Calculated properties

At the HSE06 ΔSCF on r2SCAN+rVV10 geometries level, a C atom (in a molecule with no bond to the surface; bonded to 3 H and C; one of 2 alike) of intact adsorbed iPrOH on (101) surface of α-cristobalite SiO2 bearing 2.4 trimethylsiloxy and 2.4 OH groups per square nanometer (adsorbed at a surface density of 0.61 × 10¹⁴ per cm²) (remark: not checked against measurements; one of several forms of this termination) shows a core-level C 1s binding-energy shift relative to C bonded to 3 H and C in gaseous iPrOH, a mean over 2 such atoms of -0.95 eV. According to PBEsol ΔSCF on r2SCAN+rVV10 geometries, a C atom (bonded to 3 H and C) of intact adsorbed acetic acid on hydroxylated (-111) facet of m-HfO2 bearing 2.3 terminal and 2.3 bridging OH groups plus 2.3 adsorbed H2O per nm² (adsorbed at a surface density of 0.76 × 10¹⁴ per cm²) (remark: not checked against measurements; at best metastable, as a reacted form is lower) has a C 1s binding energy shift relative to C bonded to 3 H and C in gas-phase AcOH of -0.76 eV.